DFT results

ωB97M-V//PBE0-D3(BJ) run on the gas-phase reaction GeH2(thf) → GeH2 + THF, thf: tetrahydrofuran (remark: not checked against measurements) finished: bond dissociation enthalpy at 298 K = 74.2 kJ/mol, Gibbs energy of reaction at 298 K and 1 bar = 34 kJ/mol, Gibbs energy of reaction at 500 K and 1 bar = 7 kJ/mol, Gibbs energy of reaction at 700 K and 1 bar = -20 kJ/mol
HISS run on nitrogen vacancy near the interface of silicon (001) with Si2N2O, 1.4 Å into the amorphous Si2N2O from interface 1, total charge +2, reaction: H in the N vacancy → the vacancy + H on a nearby anion (remark: one path at one site in one model; not checked against measurements) finished: forward barrier = 1.76 eV
optB88-vdW on rev-vdW-DF2 geometries run on clean (100) facet of TiN, ordered monolayer of the carboxylic acid C3H6O2 (R-COOH → RCOO* + ½ H2, R = ethyl), surface density 4.48 molecules per nm², 2 in each cell (remark: not checked against measurements; noisy by about 0.05 eV) finished: work function of the uncoated surface = 3.19 eV
r²SCAN+rVV10 with HSE06 band edges run on triclinic Ge4SSe3 (space group #2), F_S, ordered phase of the alloy (remark: this method missed its lab check) finished: highest stable charge = 1 e, lowest stable charge = -1 e
HSE06 (partly with r²SCAN force constants) + T-matrix run on 4H-carborundum, Ru_C, 4H, C(k) site, neutral charge state (remark: not checked against measurements; from a small supercell, whose images affect the defect strongly; rough, as it relaxed to another structure than r2SCAN's; that move may be an artifact of one k-point) finished: resonant phonon-scattering frequency = 3.4 THz
r²SCAN+rVV10 run on Si(111) with one H on each top Si atom, etch step (*Si)3SiH + HF(g) → (*Si)3SiF + H2(g) (HF replacing H), surface area of 1.15 nm² per cell finished: zero-point correction to the activation barrier (from the adsorbed state) = -0.09 eV, zero-point correction to the transition-state energy (relative to the separated reactants) = -0.05 eV, zero-point correction to the adsorption energy before reaction = 0.04 eV, zero-point correction to the reaction energy (from the separated reactants to the separated products) = -0.12 eV
GGA-PBEsol run on the fcc Rh(111) / CsCl-type RuAl(110) junction, listed from the bottom up, matched at 10:5 surface cells, strained by up to 2.5%, close-packed rows parallel (remark: the same calculation in r2SCAN missed its lab check; an idealized interface) finished: work of adhesion (between the lower Rh and the upper RuAl) = 4.76 J/m²
rev-vdW-DF2 run on hydroxylated (101) face of α-cristobalite SiO2 with 4.9 OH nm⁻² present as single silanols, band of the rock of SiH2 bonded to I and O (mixed with the twist of SiH2 bonded to I and O; skeletal bend at SiH2 bonded to I and O; one mode per cell) at the reacting site before the step O-SiH2I* + H2O → O-SiH2(OH)* + HI (earlier: SiH2I2 binds at O-H and loses I as HI), in-plane cell area of 1.6 nm² (remark: not checked against measurements) finished: infrared intensity (per cell, field normal to the surface) = 2.6 km/mol
harmonic transition-state theory on RPBE//rev-vdW-DF2 run on Ta(CH3)Cl4* → TaCl4* + CH3* on Al-terminated Al3Ta(110) finished: log10 of the forward rate constant in s⁻¹ (200 °C) = 4.8, log10 of the forward rate constant in s⁻¹ (300 °C) = 5.9, log10 of the forward rate constant in s⁻¹ (400 °C) = 6.8
r2SCAN meta-GGA run on Cl interstitial in amorphous In-Ga-O (In:Ga = 1:5), EF at the CBM, referenced to ½Cl2 (remark: a learned potential made the glass; not checked against measurements) finished: standard deviation over sites of the formation energy (charge -1) = 0.43 eV
RPBE//r²SCAN+rVV10 run on MgCl2(10-14), reaction Mg* + 2 Cl* + 2 H(Me2amd)(g) → Mg vacancy + Mg(Me2amd)2(g) + 2 HCl(g) (Me2amd = N,N'-dimethylacetamidinate) at a top Mg atom (originally bonded to 5 Cl), surface area of 1.56 nm² per cell (remark: r2SCAN+rVV10 missed its lab check on which materials etch) finished: overall reaction energy per atom removed = 2.77 eV
ωB97M-V//ωB97X-D3(BJ) run on the gas-phase dissociation In(CH2Ph)Cl2 → In(CH2Ph)Cl + Cl (remark: not checked against measurements) finished: bond dissociation energy at 0 K = 3.82 eV